Computed values

Formula, Space group, System, Method, Remark, Defect formation enthalpy ΔH_f [eV]
Ga₄Al₂As₃Sb₃, P3m1, "neutral Ga-on-As antisite defect (site 3 of 3), 36 atoms per supercell, pure elements as reference", r2SCAN+rVV10, doubtful: it includes the strain energy of another functional's geometry, 2.54
Pd₃Sb₂S₂, I2₁3, "neutral Sb-on-S antisite defect, 28 atoms per supercell, pure elements as reference", HSE, doubtful: it includes the strain energy of another functional's geometry, 0.54
Au₃Ag₄Sn₂, C2/m, "neutral Au vacancy (next to 6 Ag, 3 Au and 3 Sn), 36 atoms per supercell, pure elements as reference", PET-OMAD-S (machine-learned potential), -, 0.52
Nb2Cr3Si, R-3m, "neutral Cr-on-Si antisite, 24-atom cell, from the pure elements", r²SCAN, -, 2.34
ZrAsS, C2/m, "neutral interstitial N, 30 atoms per supercell, pure elements as reference", GGA-PBEsol, -, 0.90
RuCu₅, C2/m, "neutral interstitial C, Ru-rich limit, 30-atom supercell", r²SCAN, -, 1.27
MgCuAs, Pnma, "neutral Mg vacancy (8-fold site), 48 atoms per supercell, pure elements as reference", r²SCAN, doubtful, 1.04
Ti₂RuPt₅, Pbam, "neutral Ti-on-Ru antisite defect, 32 atoms per supercell, pure elements as reference", HSE, doubtful: it includes the strain energy of another functional's geometry, -0.66
PdNiCu, I4mm, "neutral Cu vacancy, 27 atoms per supercell, pure elements as reference", r²SCAN, doubtful: it includes the strain energy of another functional's geometry, 1.28
MnRh₄NiGa₂, P4/mmm, "neutral Ga vacancy (site 1 of 2), 32 atoms per supercell, pure elements as reference", PET-OMat-S (machine-learned potential), -, 3.23
CaMg2La, Fm-3m, "neutral Mg-on-Ca antisite, 32-atom cell, from the pure elements", AM05, doubtful: it includes the strain energy of another functional's geometry, 0.24
Ba2YbTaO6, I4/mmm, "neutral Ba vacancy, 30-atom cell, from the pure elements", PET-OMat-S (machine-learned potential), -, 7.98